1. Bi2O2S (bismuth oxysulfide) (Pnnm, no. 58), +1.5% (100) biaxial strain, out-of-plane dimension fixed: HSE06 hybrid DFT calculated energy band gap 1.7 eV